Simulation summary

With r2SCAN+U, we obtain for orthorhombic CoTe₂O₅ (Pbcn) a mean Bader basin volume (Co) of 9.6 Å³, a mean Bader basin volume (Te) of 17.3 Å³ and a mean Bader basin volume (O) of 14.7 Å³. Calculations on monoclinic Li₂SeO₄·H₂O (P2₁) with r2SCAN yield a mean Bader basin volume (Li) of 3.1 Å³, a mean Bader basin volume (H) of 2.1 Å³, a mean Bader basin volume (Se) of 8.2 Å³ and a mean Bader basin volume (O) of 18.5 Å³. Calculations on rhombohedral Y₂Pt₆GaB (yttrium platinum gallium boride) (R3̄m) with r2SCAN yield a mean Bader basin volume (Y) of 14.8 Å³, a mean Bader basin volume (Pt) of 21.4 Å³, a mean Bader basin volume (Ga) of 11.7 Å³ and a mean Bader basin volume (B) of 5.2 Å³. With r2SCAN, we obtain for cubic intermetallic MgHfCoIr (F4̄3m) a mean Bader basin volume (Mg) of 5.0 Å³, a mean Bader basin volume (Hf) of 13.0 Å³, a mean Bader basin volume (Co) of 16.6 Å³ and a mean Bader basin volume (Ir) of 27.1 Å³. With r2SCAN, we obtain for tetragonal Ti₂AlSi₂ (titanium aluminum silicide) (P4/mbm) a mean Bader basin volume (Ti) of 10.6 Å³, a mean Bader basin volume (Al) of 9.6 Å³ and a mean Bader basin volume (Si) of 21.7 Å³. Calculations on monoclinic intermetallic Pd₅Bi₂ (C2/m) with r2SCAN yield a mean Bader basin volume (Pd) of 17.1 Å³ and a mean Bader basin volume (Bi) of 20.5 Å³. With r2SCAN, we obtain for tetragonal intermetallic Ni₄Cu (I4/m) a mean Bader basin volume (Ni) of 10.7 Å³ and a mean Bader basin volume (Cu) of 10.5 Å³. Calculations on monoclinic PuH₂CP₂O₆ (C2/m) with r2SCAN+U yield a mean Bader basin volume (Pu) of 15.6 Å³, a mean Bader basin volume (H) of 5.5 Å³, a mean Bader basin volume (C) of 12.9 Å³, a mean Bader basin volume (P) of 3.4 Å³ and a mean Bader basin volume (O) of 15.4 Å³.